DFT results

the gas-phase reaction Al(NH2)2(NMe2) → Al(NH2)2 + NMe2 / PBE0-D3(BJ) / R(Al-N_LG) in the reactant, LG = leaving group 1.775 Å / total Wiberg-Mayer bond order to the leaving ligand 0.83 / relaxed stretching force constant of the bond being broken 381 N/m / Σq_Bader over the atoms of the leaving ligand, reactant state -0.81 e / electronic bond dissociation energy without fragment relaxation 378 kJ mol⁻¹
gas-phase reaction AlCl3(py) → AlCl3 + pyridine, py: pyridine / PBE0-D3(BJ) / R(Al-N_LG) in the reactant, LG = leaving group 1.979 Å / total Wiberg-Mayer bond order to the leaving ligand 0.43 / relaxed stretching force constant of the bond being broken 159 N/m / Σq_Bader over the atoms of the leaving ligand, reactant state 0.04 e / electronic bond dissociation energy without fragment relaxation 221 kJ mol⁻¹
the gas-phase reaction AlH2(NHtBu) → AlH2 + NHtBu / PBE0-D3(BJ) / R(Al-N_LG) in the reactant, LG = leaving group 1.770 Å / total Wiberg-Mayer bond order to the leaving ligand 1.03 / relaxed stretching force constant of the bond being broken 385 N/m / Σq_Bader over the atoms of the leaving ligand, reactant state -0.79 e / electronic bond dissociation energy without fragment relaxation 426 kJ mol⁻¹
gas-phase reaction Al(triaz)3 → Al(triaz)2 + triaz, triaz: 1,3-diisopropyltriazenido / PBE0-D3(BJ) / R(Al-N_LG) in the reactant, LG = leaving group 1.994 Å / total Wiberg-Mayer bond order to the leaving ligand 0.93 / Σq_Bader over the atoms of the leaving ligand, reactant state -0.83 e / electronic bond dissociation energy without fragment relaxation 499 kJ mol⁻¹